When Cd on Y's site in cubic Y2O3 in Ia-3 (on the 8a site with 6 O neighbours at a mean 2.28 Å) is calculated with r²SCAN (remark: this charge state isn't settled), the d$_{NN}$(Cd–O) at q = +1 is 2.27 angstrom, the Cd displacement from the ideal lattice site, charge state +1 is 0.00 angstrom, the d$_{NN}$(Cd–O) at q = -3 is 2.65 angstrom and the Cd displacement from the ideal lattice site, charge state -3 is 0.80 angstrom.

When SiH2SiH2 adsorbed on Ni-terminated δ-Ni2Si(100) (axes b < a < c) is calculated with rev-vdW-DF2 (remark: this method missed its lab check), the energy of formation from SiH$_4$(g) and H$_2$(g) is -2.52 eV.

When an added O atom (bonded to 1 Hf at 2.00 Å and 2 W at 2.03 to 2.09 Å; 1.5 Å into the monoclinic HfO2(010) from the electrode's outer plane) at interstitial O (1.5 Å into the monoclinic HfO2(010) from the electrode's outer plane) in a stack of monoclinic HfO$_2$(010) sandwiched between W(110) electrodes with 5.6 additional O atoms/nm² is calculated with r²SCAN (remark: one small model of the interface), the Bader charge on O in the ground state is -1.22 e and the core-hole-induced increase in on-site electron occupation for bands within about 1 eV of E$_F$ is -0.06.

We ran GGA-PBEsol on the Σ3 (111)[1-10] symmetric tilt grain boundary in fluorite NiSi2 (remark: not checked against measurements) and found that its σ$_{GB}$ (grain boundary energy) is 0.862 J m⁻².

We ran ωB97X-D3(BJ) on gaseous ZnEt(OiPr)⁻ (doublet, anion of: ethyl(isopropoxo)zinc) (remark: the ion is at best metastable) and found that its ZPE is 4.361 eV.

We ran r2SCAN+rVV10 on scandium-doped HfO$_2$ in the polar Pca2_1 phase, Sc on 6.25% of cation sites with compensating V_O on 1.56% of O sites (ε$_{biax}$ = +2%, (001) film, one Hf$_{30}$Sc$_2$O$_{63}$ SQS, monodomain, axes: 1 long, 3 along P (P = 0 in fluorite)) and found that its piezoelectric tensor component e33 at fixed internal coordinates is 0.54 C/m2, its e33 (internal-strain contribution) is -2.42 C/m2 and its frozen-ion elastic constant C33 is 428 GPa.

When the C_Si defect in the topmost plane of the Si-terminated (10$\bar{1}$2) surface of TaSi$_2$ is calculated with BEEF-vdW on rescaled rev-vdW-DF2 geometries (remark: the same calculation in rev-vdW-DF2 missed its lab check on pure metals), the substitution energy of C for Si (C referenced to gas-phase CH$_4$ minus 2 H$_2$, Si to solid Si) is 3.27 eV and the segregation energy E$_{seg}$ with respect to the same type of site at a depth of 4.2 Å (negative if this site is favoured) is -1.04 eV.

When MoCl5 adsorbed on a full inhibitor layer of butylphosphonic acid (bound by BuPO3H2 + H* → PC4H10O3* + H2; 5.1 per nm²) on Si(100)-(2×1) with two H per dimer, one on each dimer atom (1.18 nm² surface unit cell, gas-phase pressure of 10 Pa) is calculated with transition-state theory on HSE06-D3(BJ)//r2SCAN+rVV10 (remark: not checked against measurements; its electronic state is in doubt; with estimated vibrations), the log10 of the equilibrium fractional coverage by the intact molecule at 400 °C, ignoring reactions is -8.4.